Task: estimate the r²SCAN result for Y4RuIn2 (C2/m).
Answer: volume-normalized absorption cross section of a small nanosphere in water (400–700 nm) 19 μm²/μm³ and volume-normalized absorption cross section of a small nanosphere in water (700–1350 nm) 6.1 μm²/μm³